Calculated properties

formula  symmetry  case  theory  remark  result
Zr3Rh5  Cmcm  r2SCAN-relaxed structure, b < c < a  r²SCAN  -  Sharvin conductance per unit area through the (001) plane 0.271 ×10¹⁵ S/m²; Sharvin conductance per unit area through the (100) plane 0.308 ×10¹⁵ S/m²; Sharvin conductance per unit area through the (010) plane 0.283 ×10¹⁵ S/m²; Sharvin conductance per unit area through the (110) plane 0.296 ×10¹⁵ S/m²; Sharvin conductance per unit area through the (101) plane 0.306 ×10¹⁵ S/m²; Sharvin conductance per unit area through the (011) plane 0.281 ×10¹⁵ S/m²
model 2 of the a-SiO2/a-InGaZnO4 interface with a nearby oxygen vacancy  -  a-SiO2 side of interface 2, d = 0.5 Å  r²SCAN  one site in one model; a metastable level in HSE06; includes a wider rearrangement of the stack; the same calculation in HSE06 missed its lab check  (+1/0) charge transition level above the a-InGaZnO4 VBM 1.29 eV
bare copper(111)  -  reaction HfCp(NMe2)3 → C11H22HfN3* + H* (by C-H scission; HfCp(NMe2)3 = (cyclopentadienyl)tris(dimethylamido)hafnium) at a full inhibitor layer of acetic acid (bound by AcOH → C2H3O2* + ½ H2; 6.7 per nm²), less one molecule per cell,, 1.48 nm² periodic slab, gas held at 10 Pa  transition-state theory on rev-vdW-DF2//r2SCAN+rVV10  not checked against measurements; a product has no bond to the surface, and might desorb; an unconfirmed saddle; assumes that the H is carried off; with estimated vibrations  log10 of the net rate per site in s⁻¹ at 150 °C, ignoring competing reactions -10.6; log10 of the net rate per site in s⁻¹ at 250 °C, ignoring competing reactions -9.1; log10 of the net rate per site in s⁻¹ at 350 °C, ignoring competing reactions -8.0
PtAl  P2_13  randomly distributed Pt vacancies, defect-to-lattice-site ratio 6.2:100, corresponding to 12% of the platinum positions  GGA-PBEsol  -  crystal density 11.6 g/cm³; (V − V_perfect)/V_perfect at equal number of lattice sites (uncertainty ≥ 0.5 pp) -1.9 %